First-principles data

Formula & Symmetry & System & Method & Remark & Result \\
\hline
clean TiN(100) & - & (2,4-dimethylpentadienyl)(ethylcyclopentadienyl)ruthenium adsorbed on a full inhibitor layer of pyridine (bound by pyridine → C5H4N* + ½ H2; 4.5 per nm²), less one molecule per cell,, simulation cell cross-section 1.78 nm² & rev-vdW-DF2//r2SCAN+rVV10 & not checked against measurements; its electronic state is in doubt & molecular ΔE_ads (negative for binding) -0.60 eV \\
gaseous ZnH(SiMe3)⁻ & - & doublet, anion of: hydrido(trimethylsilyl)zinc & ωB97X-D3(BJ) & the ion is at best metastable & ZPE correction 3.140 eV \\
the aqueous cleavage of the Si-O bond of Si(OH)2-O in the ring Si(OH)2O(SiH2O)4 (a cluster model of SiO2) by water & - & 3 further explicit waters, in pure water, associative path & ωB97M-V/C-PCM//B3LYP-D4 & this method missed its lab check & relative Gibbs energy of the pre-reactive complex (25 °C, separated reactants as zero) 8.7 kJ mol⁻¹; Gibbs free energy of the first transition state (Si-O bond formation) relative to the separated reactants at 25 °C 55.1 kJ mol⁻¹; Gibbs free energy at 25 °C of adduct intermediate Int1 referenced to the infinitely separated reactants 52.6 kJ mol⁻¹; Gibbs energy ΔG of the 2nd intermediate (addition complex) relative to the infinitely separated reactants at 25 °C 90.3 kJ mol⁻¹; free energy of adduct intermediate IM3 with respect to the isolated reactants at 25 °C 77.1 kJ mol⁻¹; relative Gibbs energy of the post-reaction complex (25 °C, separated reactants as zero) 26.4 kJ mol⁻¹ \\
bare Ir(111) & - & ordered monolayer of the carboxylic acid C19H38O2 (R-COOH → RCOO* + ½ H2, R = octadecyl) & rev-vdW-DF2 & not checked against measurements; a thicker slab probably binds a little more strongly; a small difference, which magnifies errors & incremental reaction energy per added molecule (3.93 → 4.49 nm⁻², negative if exothermic) -2.7 eV; incremental reaction energy per added molecule (4.49 → 5.24 nm⁻², negative if exothermic) -0.8 eV \\
4H-CSi & - & P-vacancy pair (P_C–V_C), 4H polytype, charge 0, spin 1/2, on the hexagonal site of C and the quasi-cubic site of C, about Cs symmetry, nucleus: Si with 3 C at 1.90 to 1.92 Å, with the most spin, mean of 2 alike & HSE & this charge is never the stable one; the isotropic part lacks core polarization & Fermi-contact hyperfine coupling a for silicon-29 -269 MHz; b(²⁹Si) (A∥ = a + 2b) -28.4 MHz \\
aqueous [RuF3(H2O)3]⁻ & - & octahedral, singlet & ωB97M-V/SMD//B3LYP-D4 with no outer waters & - & ε_HOMO -7.011 eV; lowest unoccupied molecular orbital (LUMO) energy (state may be diffuse) 0.745 eV; continuum-model energy of solvation -390.9 kJ mol⁻¹; dipole moment (origin at the center of mass) 12.20 D \\
the reaction RuO(dmpd)* → Ru(dmpd)* + O* on Ru(10-15) & - & dmpd: 2,4-dimethylpentadienyl & harmonic transition-state theory on rev-vdW-DF2 & this method missed its lab check on barriers; the barrier may be too low, as DFT didn't follow the whole path & base-10 logarithm of the forward reaction rate constant in s⁻¹ at 200 °C 8.6; base-10 logarithm of the forward reaction rate constant in s⁻¹ at 300 °C 9.3; base-10 logarithm of the forward reaction rate constant in s⁻¹ at 400 °C 9.8; log10 of the reverse rate constant in s⁻¹ at 300 °C, per site at unit coverages 4.2 \\
diamond cubic Si & Fd3̄m & Sn–vacancy pair (Sn_Si–V_Si), q = 0, S = 1, approximate D3d symmetry & PBEsol on HSE06 geometries & the ground state is unsure & sum of Si atomic spin populations 1.97 electrons; sum of Sn atomic spin populations 0.03 electrons \\
the gas-phase reaction [Pb(NMe2)2]2 → 2 Pb(NMe2)2 & - & - & a collision-limit estimate on PBE0-D3(BJ) & not checked against measurements & log10 of an upper bound on the high-pressure rate constant in s⁻¹ at 200 °C 5.0; log10 of an upper bound on the high-pressure rate constant in s⁻¹ at 300 °C 7.6; log10 of an upper bound on the high-pressure rate constant in s⁻¹ at 400 °C 9.4 \\
gas-phase negative ion formation via e⁻ + MoH₂F₃ → MoHF₃ + H⁻ & - & - & r2SCAN-D4//ωB97X-D3(BJ) & not checked against measurements & reaction threshold energy from thermochemistry at 0 K 1.12 eV \\
bulk crystalline HfF₄ & C2/c & etch reaction HfF4(s) + Hacac(g) → HfF3(acac)(g) + HF(g) & HSE06-D3(BJ)//r2SCAN+rVV10 & only r2SCAN+rVV10 has a lab check's verdict & overall reaction energy per atom removed 2.09 eV \\
gas-phase dissociation Ru(CO)4(PMe3) → Ru(CO)4 + PMe3 & - & - & PBE0-D3(BJ)//ωB97X-D3(BJ) & not checked against measurements & D_0 2.02 eV \\
gas-phase dissociative electron attachment e⁻ + Zr(NEtMe)2 → Zr(NEtMe)⁻ + NEtMe & - & - & B2GP-PLYP-D3(BJ)//ωB97X-D3(BJ) & not checked against measurements; a ground state's spin is unsure; spin-contaminated; an electronic state is unsure & reaction threshold energy from thermochemistry at 0 K 3.56 eV \\
amorphous multicomponent oxide with In, Ga and Zn cations in a mole ratio of 1:1:2 & - & O atom (bonded to 1 Ga and 3 Zn; to 1 Ga and 2 Zn without the defect; 2.42 Å from the defect) at interstitial H (charge -1; as H on metal; nearest metals Zn at 1.7 Å, Zn at 1.8 Å, Ga at 2.2 Å, Zn at 2.9 Å and Zn at 3.1 Å) & LAK on r2SCAN geometries & such values missed their lab check; a learned potential made the glass; usually not the lowest form at this charge; includes a lasting rearrangement of the glass & oxygen-17 quadrupolar coupling C_Q 2.10 MHz \\
LiNbO₃ & R3c & LiNbO₃-type phase, under pure shear stress on (0001) along [1̄100] & r²SCAN & this method missed its lab check & theoretical shear strength at the first true-stress peak 10.9 GPa; theoretical strength as a fraction of the shear modulus (τth/μ) 0.185 \\
gas-phase dissociation AlMeCl⁺ → AlCl⁺ + CH3 & - & - & ωB97M-V//ωB97X-D3(BJ) & not checked against measurements & reaction energy for dissociation at 0 K 3.79 eV \\